Simulation summary

With harmonic transition-state theory on RPBE//rev-vdW-DF2, we obtain for Rh(CH2CHCH2)(CO)2_ads → Rh(CO)2_ads + CH2CHCH2_ads on the Rh(111) slab (areal density of preadsorbed CH2CHCH2 = 2.0 nm⁻²) (1.01 nm² cell) (remark: the layer rearranges into a higher form than its reference, and a lower one may exist; DFT didn't follow the whole path; may be too fast, as any rise to the separated fragments isn't counted) a decadic logarithm of the forward rate coefficient in s⁻¹ at 200 °C of -4.2, a decadic logarithm of the forward rate coefficient in s⁻¹ at 300 °C of -1.3, a decadic logarithm of the forward rate coefficient in s⁻¹ at 400 °C of 0.7 and a log10 of the reactive sticking coefficient at 300 °C, neglecting site blocking by the layer of -9.9.